First-principles data

r2SCAN+rVV10 run on Hf5Pd [Cmmm], +1% [100] uniaxial strain finished: calculated E_gap = 0.00 eV
r2SCANh run on Li2Y2SiS6 [Cc] finished: calculated E_gap = 3.46 eV
mBEEF run on Ti8Ru3Cu5 [P4mm] finished: calculated E_gap = 0.00 eV
vdW-DF2 run on tantalum diselenide [R-3m], +0.8% [1-100] uniaxial strain finished: calculated E_gap = 0.00 eV; vs experiment: unstrained TaSe2 (2H, P63/mmc): band gap = 0 eV (a metal, no gap)
M05-2X run on AuVF6 [R-3], under uniaxial strain of +3% in the [0001] direction, other dimensions fixed finished: calculated E_gap = 5.17 eV
DFT (PBEsol) run on PtTi [C2/m] finished: calculated E_gap = 0.00 eV
WC run on Ti2AlC MAX phase [P63/mmc], +1% uniaxial strain along [0001] finished: calculated E_gap = 0.00 eV; vs experiment: unstrained Ti2AlC (MAX phase, P63/mmc): band gap = 0 eV (a metal, no gap)
HSE06@PBE run on AlInN2 [P3m1] finished: calculated E_gap = 2.05 eV; vs experiment: Al0.5In0.5N (alloy, wurtzite, P63mc): optical gap = 2.56 eV (film, sputtered on sapphire, degenerate n-type 10^20-10^21 cm-3, Burstein-Moss shifted)
DFT-LDA run on K2PbTa2O7 [I4/mmm] finished: calculated E_gap = 2.05 eV
r2SCAN meta-GGA run on ordered K2Na0.5Li0.5BP2 [Cm], at 2 gigapascals finished: calculated E_gap = 2.14 eV
HSE06 hybrid DFT run on ordered GaTe0.5Se0.5, sheet finished: calculated E_gap = 2.08 eV
HSE06 hybrid DFT run on ordered Ga0.2In0.8As0.4Sb0.6 [I-4m2] finished: calculated E_gap = 0.21 eV
optPBE-vdW run on Zr2VS4Se2 [P3m1], at 6 gigapascals finished: calculated E_gap = 0.00 eV
r2SCAN+D3(BJ) run on C5H5NO [P41212], at 4 gigapascals finished: calculated E_gap = 3.33 eV
HSE06 hybrid DFT run on β-Ge3N4 [P63/m], +1.2% shear strain between [1-100] and [11-20] finished: calculated E_gap = 3.83 eV
r2SCAN meta-GGA run on ordered Ga1.75Al0.25NP [P3m1], +1.12% [0001]/[11-20] shear strain finished: calculated E_gap = 0.00 eV
AM05 run on Cd6Ag2Ga [P-3m1] finished: calculated E_gap = 0.00 eV
rMS-RPBEl run on NpRu2Si2 [I4/mmm] finished: calculated E_gap = 0.00 eV
HSE06 hybrid DFT run on BiMoN3 [Ama2] finished: calculated E_gap = 1.32 eV
HSE06+D3(BJ) run on C6H8O2 [C2/c], at 4 GPa finished: calculated E_gap = 3.19 eV
HSE06 hybrid DFT run on Cu2Cr3TaS8 [R-3m], spins parallel finished: calculated E_gap = 0.00 eV
PBEsol+DMFT run on Mn5Co6Ge [Immm], -2% [001] uniaxial strain finished: calculated E_gap = 0.00 eV
HSE12 run on IrCo6Pt5 [Cmmm] finished: calculated E_gap = 0.00 eV
r2SCAN meta-GGA run on CrZn [P4/nmm], spiral order, spins rotating in 90° steps finished: calculated E_gap = 0.00 eV
evGW0@PBEsol run on ordered Mg0.5Zn0.5S [P-4m2], (001) biaxial strain, ε = -0.75% finished: calculated E_gap = 4.27 eV
r2SCAN+rVV10+SOC run on ordered InTeCl0.5Br0.5 [Cm] finished: calculated E_gap = 1.29 eV
DFT (PBEsol) run on BaLiBi [P63/mmc], +3.6% [0001]/[1-100] shear strain finished: calculated E_gap = 0.38 eV
HSE06 hybrid DFT run on Ba3Sr3Pb2SbGe3 [C2], (010) biaxial strain, ε = -1% finished: calculated E_gap = 0.00 eV
HSEsol run on MgCdZn4O6 [P3] finished: calculated E_gap = 2.43 eV
HSEsol run on Ti3RuZn2 [P4/mmm] finished: calculated E_gap = 0.00 eV
HSE06+D3(BJ) run on SbO2IF8 [P21/c], at 8 gigapascals finished: calculated E_gap = 4.97 eV
PBEsol+DMFT run on FeRh4ZnSn2 [P4/mmm] (remark: not the ground state) finished: calculated E_gap = 0.00 eV